Compound & Symmetry & Functional & Electron band mass [m_0] \\
\hline
K$_2$NpTaO$_6$ & Fm$\bar{3}$m & DFT-r2SCAN & 6.10 \\